Formula & Space group & Theory & Result \\
\hline
GeSi3O8 & C2/m & LDA (VWN) & effective mass of electrons 0.47 m_e \\
WSiAs & No. 129 & r²SCAN & C33 290.2 GPa; C44 96.50 GPa; Hill-averaged Poisson ratio 0.291; longitudinal wave speed c_L in a polycrystal 5.334 km s⁻¹; polycrystalline transverse sound velocity 2.894 km s⁻¹; Debye temperature Θ_D from the average sound velocity 386.2 K \\
AlB2P2As & No. 156 & PBE & C33 286.9 GPa; C44 72.77 GPa; Hill-averaged Poisson ratio 0.195; theoretical Vickers hardness (H_v, empirical model) 12.89 GPa; longitudinal wave speed c_L in a polycrystal 8.218 km s⁻¹; polycrystalline transverse sound velocity 5.058 km s⁻¹ \\
AuCuCd2Pb2 & No. 22 & PBEsol & density of states within about 0.2 eV of the Fermi energy 0.350 states/eV per atom \\